Simulation summary

MgO, Li–Na complex (LiMg–NaMg), charge 0, spin 1, about C2v symmetry, nucleus: Mg with 6 O at 2.03 to 2.13 Å, 2.03 Å from the atom with the most spin, mean of 2 alike by DD-PBE0 on HSE06 geometries (remark: HSE06, which gave the structure, may spread the hole too far) -> magnesium-25 quadrupole coupling constant eQV_zz/h -1.44 MHz, spin density integrated over the atom's Voronoi cell -0.004 electrons